Simulation summary

Crystal & System & Method & Remark & Mean differential reaction energy over the range from zero to this coverage [eV] \\
\hline
clean Al(110) surface after uptake of 8.9 S atoms/nm² & reaction H2S(g) → S(surface) + H2(g), 0.90 nm² cell & rev-vdW-DF2//r2SCAN+rVV10 & r2SCAN+rVV10 missed its lab check; a rebuilt layer, which a real surface needn't reach & -1.82 \\
initially bare Si(100), with buckled dimers (p(2×2)), after adsorbing 0.8 HF per nm² & reaction HF(g) → HF(surface, split or whole), 1.18 nm² cell & HSE06//r2SCAN+rVV10 & r2SCAN+rVV10 missed its lab check on metals & -2.94 \\
initially bare amorphous HfO2, after adsorbing 0.8 HBr per nm² & reaction HBr(g) → HBr(surface, split or whole), 1.20 nm² cell & HSE06//r2SCAN+rVV10 & not checked against measurements; one patch of a glass that a learned potential made & -2.47 \\
Cl/β-Si3N4(10-10) (4.5 adatoms per nm² on the initially bare surface) & reaction HCl(g) → Cl(surface) + 1/2 H2(g), 1.32 nm² cell & r2SCAN+rVV10 & not checked against measurements; a rebuilt layer, which a real surface needn't reach & -1.67 \\
(111) surface of cubic bixbyite In2O3, initially clean, after substitution of 2 F for each of 0.6 O atoms per nm² & reaction O(surface) + 2 HF(g) → 2 F(surface) + H2O(g), 1.78 nm² cell & r2SCAN+rVV10 & not checked against measurements & -2.35 \\
half-monolayer (2×1)-O structure on Mo(110), with O in threefold-coordinated hollows, after adsorbing F at an areal density of 10.7 × 10¹⁴ cm⁻² & reaction F(g) → F(surface), 1.12 nm² cell & rev-vdW-DF2//r2SCAN+rVV10 & r2SCAN+rVV10 missed its lab check; a rebuilt layer, which a real surface needn't reach & -4.60 \\
rearranged configuration of F-bearing a-SiO2 after F-for-O substitution (2.1 O nm⁻², 2 F per O) & reaction O(surface) + F2(g) → 2 F(surface) + 1/2 O2(g), 1.45 nm² cell & HSE06//r2SCAN+rVV10 & not checked against measurements; one patch of a glass that a learned potential made & -4.23 \\
formerly bare AlN(10-10) after exchanging 2.2 N per nm² for Br at 3 Br per N & reaction N(surface) + 3/2 Br2(g) → 3 Br(surface) + 1/2 N2(g), 0.93 nm² cell & r2SCAN+rVV10 & not checked against measurements & -5.51 \\